Calculated properties

We ran r2SCAN-L on a neutral vacant Sb site (site 1 of 4) in gallium aluminum antimonide Ga5Al2Sb7 (P1) (28-atom supercell) and found that its theoretical HOMO-LUMO gap is 0.000 eV.

When RhPt8Al2 intermetallic (C2/m) is calculated with WC, the N(E) within ~0.4 eV of EF is 0.844 states/eV per atom.

We ran r2SCAN+D3(BJ)-ATM on ordered FrBr0.4I0.6 (C2/m) and found that its ΔHf is -1.97 eV/atom.

We ran DFT-HSE06 on a neutral Sr vacancy in SrZnOTe (P63mc) (32-atom cell) and found that its theoretical HOMO-LUMO gap is 0.000 eV.

We ran SCAN+rVV10 on Hg5O4Br2 (Ibam) and found that its theoretical largest eigenvalue gap in the neighborhood of the Fermi level is 0.234 eV and its theoretical HOMO-LUMO gap is 0.234 eV.

When Pt substituting for Ni in TiCoNiCu intermetallic (Pmmm) (1 out of 8) is calculated with DFT-PBEsol, the substitutional energy is -0.63 eV.

When Ta3Pd intermetallic (Pm-3n) is calculated with DFT-r2SCAN, the theoretical Eg is 0.00 eV.

When Nb3Mo3AgAl intermetallic (R3) is calculated with DFT-PBEsol, the N(E) within ~0.4 eV of EF is 1.054 states/eV per atom.

We ran BEEF-vdW on PtCoFe2La2B4 (C222) and found that its energy relative to the composition-weighted average of LaFeCoB2 and LaFePtB2 in their I-4m2 forms is -5.965 meV/atom.

When the (010) surface of magnesium bismuth oxide MgBi2O4 (C2/m) (d_slab = 8.4 Å) is calculated with HSEsol, the theoretical Eg is 3.14 eV.

We ran DFT (LDA) on Ge substituting for Al in indium gallium aluminum nitride In2Ga2AlN5 (Cm) (Ge doping level: 14.3%) and found that its theoretical largest eigenvalue gap in the neighborhood of the Fermi level is 0.727 eV and its theoretical HOMO-LUMO gap is 0.000 eV.

When TaFe4Al3 intermetallic (P4/mmm) is calculated with PET-OMat-S (machine-learned potential), the elastic constant C44 is 105.8 GPa, the Voigt-Reuss-Hill Poisson ratio ν_VRH is 0.273, the polycrystalline longitudinal sound velocity is 6.261 km/s, the polycrystalline transverse sound velocity is 3.500 km/s and the θD from the mean sound velocity is 499.7 K.

We ran r2SCAN+rVV10 on the (101) surface of Y5Ru4Ni intermetallic (P4/mmm) (d_slab = 13.2 Å) and found that its N(E) within ~0.2 eV of EF is 0.626 states/eV per atom.

We ran DFT (LDA) on NbTa4Mo intermetallic (P-1) and found that its theoretical Eg is 0.00 eV.

When the copper silver cadmium iodide CuAg3Cd2I8 (C2) is calculated with DFT-PBEsol, the energy relative to the composition-weighted average of Ag2CdI4 and Cu2CdI4 in their I-42m forms is 1.164 meV/atom.

We ran BLYP on the (110) surface of RhGa4 intermetallic (P-421c) (d_slab = 10.5 Å) (remark: doubtful: the cells may differ in a second way, such as a distortion that only some of them made, so their differences needn't come from the stated change) and found that its E_surf is 0.00 J/m².